beta-elemental tin was studied in CHGNet 0.3.0 (machine-learned potential), where its total energy with respect to the diamond structure equals -134.2 meV atom⁻¹.